{"compound": "OH-functionalized amorphous SiO₂ at 4.1 OH/nm²", "system": "etch step (*O)2SiCl2 + HCl(g) + H2O(g) → (*O)SiCl3 + *OH + H2O(g) (HCl breaking the Si-O back bond, with H2O as the proton's relay; once the site has reacted with 1 HCl), attack on the 1.61 Å bond of the Si with pre-reaction bonds to O (1.60, 1.61 Å) and Cl (2.02, 2.04 Å), in a cell of 1.45 nm²", "method": "HSE06-D3(BJ)//r²SCAN+rVV10", "remark": "r2SCAN+rVV10 missed its lab check on barriers; one patch of a glass that a learned potential made; one site of one small amorphous model; the surface is metastable, as it has a lower form", "reaction barrier measured from the adsorbed initial state [eV]": 1.02, "transition state energy ETS referenced to the free reactants [eV]": -0.19, "Ea,rev (from adsorbed products) [eV]": 0.47, "maximum energy increase from any state to any later state along the reaction path, counting desorption [eV]": 1.07}
{"compound": "H-passivated Si(100)-2×1 with each dimer atom bonded to one H", "system": "reaction Si-H* + PH3 → Si-PH2* + H2, surface cell area 1.18 nm²", "method": "HSE06-D3(BJ)//r²SCAN+rVV10", "remark": "r2SCAN+rVV10 missed its lab check on barriers", "energy barrier with respect to the adsorbed state [eV]": 2.16, "ΔETS (vs. separated reactants) [eV]": 1.85}